[r2SCAN+rVV10] RbBiS2 (R-3m), at 300 K: 50% thermal conductivity accumulation frequency at 100 nm grain size = 55 1/cm, 90% thermal conductivity accumulation frequency at 100 nm grain size = 134 1/cm
[r2SCAN with spin–orbit coupling] tetragonal Ba5Bi2OSe (P4/mmm) (remark: The undoped crystal's own electrons and holes change the coefficient by 10 μV/K or more up to 10¹⁸ per cm³ at 600 K and up to 10¹⁹ at 900 K, and the second set's often at heavier doping and lower temperature too. Those values hang on the gap, and on giving electrons and holes the same relaxation time. r2SCAN usually makes a gap too narrow. HSE06 gives these bands a gap of 0.44 eV): intrinsic Seebeck coefficient along the a axis at 300 K = 139 uV/K, intrinsic Seebeck coefficient along the a axis at 600 K = 95 uV/K, intrinsic Seebeck coefficient along the a axis at 900 K = 71 uV/K, intrinsic c-axis thermopower at 300 K = -286 uV/K, intrinsic c-axis thermopower at 600 K = -255 uV/K, intrinsic c-axis thermopower at 900 K = -192 uV/K
[DFT-r2SCAN] LaHo3S6 (P21/m): average ħω_LO = 37 meV
[r2SCAN with spin–orbit coupling] monoclinic In2Si2O7 (indium pyrosilicate) (C2/m), holes (remark: The holes are so heavy that they may hop rather than move in bands, which the calculation assumes): thermopower at 600 K for a doping level of 1e+18 cm⁻³ = 872 uV/K, thermopower at 600 K for a doping level of 1e+19 cm⁻³ = 673 uV/K, thermopower at 600 K for a doping level of 1e+20 cm⁻³ = 475 uV/K, thermopower at 600 K for a doping level of 1e+21 cm⁻³ = 276 uV/K
[r2SCAN+rVV10 and r2SCAN] monoclinic Bi3ScSe6 (P21/m): centre of the most intense infrared absorption band = 119 1/cm, IR intensity of the most intense mode = 746 km/mol, ΣI_IR = 4717 km/mol, frequency of the highest polar LO mode = 230 1/cm
[HSE06 with spin–orbit coupling] rhombohedral AlBiO3 (R3c), holes: thermopower at 900 K for a doping level of 1e+18 cm⁻³ = 845 uV/K, thermopower at 900 K for a doping level of 1e+19 cm⁻³ = 647 uV/K, thermopower at 900 K for a doping level of 1e+20 cm⁻³ = 448 uV/K, thermopower at 900 K for a doping level of 1e+21 cm⁻³ = 253 uV/K
[r2SCAN+rVV10] orthorhombic BeTe2Zn (Pmc21), absolute temperature 300 K: phonon frequency below which 50% of the heat is carried = 41 1/cm, phonon frequency below which 90% of the heat is carried = 91 1/cm
[r2SCAN+rVV10] cubic Cd3Se4Zn (P-43m): average linear coefficient of thermal expansion (CTE) at 100 K = 1.5 ×10⁻⁶ K⁻¹, average linear coefficient of thermal expansion (CTE) at 200 K = 4.1 ×10⁻⁶ K⁻¹, average linear coefficient of thermal expansion (CTE) at 300 K = 4.7 ×10⁻⁶ K⁻¹, average linear coefficient of thermal expansion (CTE) at 400 K = 4.9 ×10⁻⁶ K⁻¹, average linear coefficient of thermal expansion (CTE) at 500 K = 5.0 ×10⁻⁶ K⁻¹, average linear coefficient of thermal expansion (CTE) at 700 K = 5.1 ×10⁻⁶ K⁻¹